DFT results

Calculations on orthorhombic Ca4Pt3Ag in Pmm2, orthorhombic with r2SCAN yield a nearest neighbours (Pt–Ag) of 2.74 Å, a nearest neighbours (Pt–Pt) of 2.79 Å and a nearest neighbours (Ca–Pt) of 2.91 Å.

Calculations on monoclinic Cs3Ca2NpS6 in C2/m, monoclinic with r2SCAN+rVV10 yield a nearest neighbours (Np–S) of 2.64 Å, a nearest neighbours (Ca–S) of 2.85 Å and a nearest neighbours (Cs–S) of 3.42 Å.

Calculations on monoclinic Ta2Te3 in P2_1/m, monoclinic with r2SCAN+rVV10 yield a nearest neighbours (Ta–Te) of 2.74 Å.

Calculations on orthorhombic Sr3Al2P4 in Pnnm, orthorhombic with r2SCAN+rVV10 yield a nearest neighbours (Al–P) of 2.37 Å and a nearest neighbours (Sr–P) of 3.00 Å.

Calculations on orthorhombic Zr6MnIr5 in Cmmm, orthorhombic with r2SCAN yield a nearest neighbours (Zr–Ir) of 2.81 Å and a nearest neighbours (Zr–Mn) of 2.85 Å.

Calculations on monoclinic NaNdP4O12 in P2_1/c, monoclinic with r2SCAN yield a nearest neighbours (P–O) of 1.48 Å, a nearest neighbours (Na–O) of 2.37 Å and a nearest neighbours (Nd–O) of 2.40 Å.

With r2SCAN+rVV10, we obtain for orthorhombic AsHS2 in Pna2_1, orthorhombic a nearest neighbours (H–S) of 1.35 Å and a nearest neighbours (As–S) of 2.27 Å.

With r2SCAN, we obtain for orthorhombic NiAlSi in Pnma, orthorhombic a nearest neighbours (Ni–Si) of 2.31 Å and a nearest neighbours (Ni–Al) of 2.37 Å.

Calculations on orthorhombic MnRh2Al8 in Immm, orthorhombic with r2SCAN yield a nearest neighbours (Mn–Al) of 2.58 Å and a nearest neighbours (Rh–Al) of 2.59 Å.

Calculations on SrNp(PO4)2 in Cmce with r2SCAN+U yield a nearest neighbours (P–O) of 1.52 Å, a nearest neighbours (Np–O) of 2.21 Å and a nearest neighbours (Sr–O) of 2.61 Å.

With r2SCAN+rVV10, we obtain for triclinic TlAuH2F8 in P-1, triclinic a nearest neighbours (H–F) of 0.97 Å, a nearest neighbours (Au–F) of 1.92 Å and a nearest neighbours (Tl–F) of 2.03 Å.

Calculations on trigonal Hf2N2Se in P-3m1, trigonal with r2SCAN yield a nearest neighbours (Hf–N) of 2.13 Å and a nearest neighbours (Hf–Se) of 2.90 Å.

Calculations on orthorhombic Sc2ZrRu in Imm2, orthorhombic with r2SCAN yield a nearest neighbours (Zr–Ru) of 2.61 Å and a nearest neighbours (Sc–Ru) of 2.67 Å.

Calculations on tetragonal Mg5RhAg in P4/mmm, tetragonal with r2SCAN yield a nearest neighbours (Mg–Rh) of 2.69 Å, a nearest neighbours (Mg–Mg) of 2.81 Å and a nearest neighbours (Mg–Ag) of 2.95 Å.

With r2SCAN, we obtain for trigonal AgMgAlF6 in P-31c, trigonal a nearest neighbours (Al–F) of 1.81 Å, a nearest neighbours (Mg–F) of 1.99 Å and a nearest neighbours (Ag–F) of 2.47 Å.

Calculations on rhombohedral PbMgIn2Br6 in R3, rhombohedral with r2SCAN+rVV10 yield a nearest neighbours (Mg–Br) of 2.65 Å, a nearest neighbours (Pb–Br) of 2.97 Å and a nearest neighbours (In–Br) of 3.26 Å.

Calculations on TiAsTe4 in C2/m with r2SCAN+rVV10 yield a nearest neighbours (Ti–Te) of 2.76 Å and a nearest neighbours (As–Te) of 2.85 Å.

Calculations on tetragonal Hf2VNi in P4/mmm, tetragonal with r2SCAN yield a nearest neighbours (Hf–Ni) of 2.77 Å and a nearest neighbours (Hf–V) of 2.86 Å.

Calculations on triclinic Li2AgHgF8 in P-1, triclinic with r2SCAN yield a nearest neighbours (Li–F) of 1.89 Å, a nearest neighbours (Ag–F) of 1.93 Å and a nearest neighbours (Hg–F) of 2.05 Å.

With r2SCAN, we obtain for NiRh2 in P4/nmm a nearest neighbours (Ni–Ni) of 2.47 Å, a nearest neighbours (Ni–Rh) of 2.57 Å and a nearest neighbours (Rh–Rh) of 2.66 Å.

With r2SCAN, we obtain for tetragonal LaMn4Sn6 in I-42m, tetragonal a nearest neighbours (Mn–Sn) of 2.60 Å and a nearest neighbours (La–Sn) of 3.54 Å.

Calculations on tetragonal La5AlSe4 in I4/m, tetragonal with r2SCAN+rVV10 yield a nearest neighbours (La–Al) of 3.07 Å and a nearest neighbours (La–Se) of 3.07 Å.

With r2SCAN, we obtain for monoclinic Ba8PtAu2Zn in P2/m, monoclinic a nearest neighbours (Ba–Pt) of 3.13 Å, a nearest neighbours (Ba–Au) of 3.28 Å and a nearest neighbours (Ba–Zn) of 3.36 Å.

Calculations on Mn3Co in Cmcm with r2SCAN yield a nearest neighbours (Mn–Mn) of 2.50 Å and a nearest neighbours (Mn–Co) of 2.52 Å.

With r2SCAN, we obtain for orthorhombic BaMg4Pd in Pmma, orthorhombic a nearest neighbours (Mg–Pd) of 2.67 Å and a nearest neighbours (Ba–Pd) of 3.29 Å.

With r2SCAN+rVV10, we obtain for monoclinic BaAgMgCl6 in C2, monoclinic a nearest neighbours (Mg–Cl) of 2.43 Å, a nearest neighbours (Ag–Cl) of 2.47 Å and a nearest neighbours (Ba–Cl) of 3.04 Å.

Calculations on monoclinic AlP2O6F in C2/c, monoclinic with r2SCAN yield a nearest neighbours (P–O) of 1.48 Å, a nearest neighbours (Al–O) of 1.84 Å and a nearest neighbours (Al–F) of 2.07 Å.

With r2SCAN, we obtain for rhombohedral AlN (aluminum nitride) in R3m, rhombohedral a nearest neighbours (Al–N) of 1.89 Å.

With r2SCAN, we obtain for tetragonal Tc3P in I-42m, tetragonal a nearest neighbours (Tc–P) of 2.33 Å.

With r2SCAN, we obtain for monoclinic Sc5Ir in C2/m, monoclinic a nearest neighbours (Sc–Ir) of 2.70 Å and a nearest neighbours (Sc–Sc) of 3.06 Å.

Calculations on monoclinic BiIn2SbTe4 in P2/m, monoclinic with r2SCAN+rVV10 yield a nearest neighbours (Sb–Te) of 3.12 Å, a nearest neighbours (Bi–Te) of 3.16 Å and a nearest neighbours (In–Te) of 3.19 Å.

With r2SCAN, we obtain for Pt5SiSb in P4/mmm a nearest neighbours (Pt–Si) of 2.45 Å and a nearest neighbours (Pt–Sb) of 2.80 Å.